When Zr2Ag2ZnF14 (space group C2/m) is calculated with r2SCAN, the V/N is 14 Å³ per atom.
We ran PET-OMat-S (machine-learned potential) on Ti6MgS2 (space group P-62m) (remark: without LO-TO splitting) and found that its ω_max(Γ) is 407 1/cm.
When HfZr₂Pd₄Ge₂Si₂ (space group Immm, #71) is calculated with PBEsol, the formation energy from the elements is -0.9 eV atom⁻¹.
We ran DSH on ordered In₀.₅Al₀.₅N (space group P3m1, #156) and found that its calculated lowest direct band-gap energy E_dir is 2.413 eV. As measured, In0.5Al0.5N (alloy, wurtzite, P63mc) has an optical gap of 2.56 eV (film, sputtered on sapphire, degenerate n-type 10^20-10^21 cm-3, Burstein-Moss shifted).